Calculations on tetragonal AgIn$_{4}$Sn$_{4}$ in I-42m, No. 121 with DFT (r2SCAN) yield a shortest Ag–Sn distance of 2.84 Å and a shortest Ag–In distance of 2.85 Å. With DFT (r2SCAN), we obtain for orthorhombic BaPd$_{2}$Zn$_{2}$ in Fddd, No. 70 a mean atoms-in-molecules (AIM) charge on Ba of 1.31 e, a mean atoms-in-molecules (AIM) charge on Pd of -0.77 e and a mean atoms-in-molecules (AIM) charge on Zn of 0.12 e. Calculations on monoclinic Cu$_{2}$Ti$_{3}$O$_{8}$ in C2/m, No. 12 with DFT (r2SCAN) yield a splitting between the top valence band and the next same-spin band of 0.21 eV. Calculations on orthorhombic YPd$_{7}$Cu$_{5}$ in Imm2, No. 44 with DFT (r2SCAN) yield a real part of the dielectric constant at a wavelength of 633 nm of -3.9 and a dielectric loss factor ε″ at 633 nm wavelength of 20. Calculations on trigonal Tl$_{3}$Cu$_{2}$PdF$_{9}$ in P-3m1, No. 164 with DFT (r2SCAN) yield a net spin moment of 0.0 Bohr magnetons per atom. With r2SCAN+rVV10, we obtain for monoclinic Cs$_{2}$UO$_{2}$Se$_{2}$ in C2/m, No. 12 an electric field gradient V$_{zz}$ at O of 0.82 ×10²¹ V/m², a η of the EFG at O of 0.71, a modulus of the oxygen nuclear quadrupole coupling e²Qq/h of 0.509 MHz, a position of the highest-frequency peak in the oxygen NQR spectrum of 0.141 MHz, an electric field gradient V$_{zz}$ at Se of -11.1 ×10²¹ V/m² and a η of the EFG at Se of 0.08. With r2SCAN+rVV10, we obtain for orthorhombic SrLaAgS$_{3}$ in Pnma, No. 62 a mean atoms-in-molecules (AIM) charge on Ag of 0.22 e, a mean atoms-in-molecules (AIM) charge on Sr of 1.56 e, a mean atoms-in-molecules (AIM) charge on La of 1.88 e and a mean atoms-in-molecules (AIM) charge on S of -1.22 e. Calculations on trigonal AcCuZnP$_{2}$ in P3m1, No. 156 with DFT (r2SCAN) yield a V/N of 21 Å3/atom.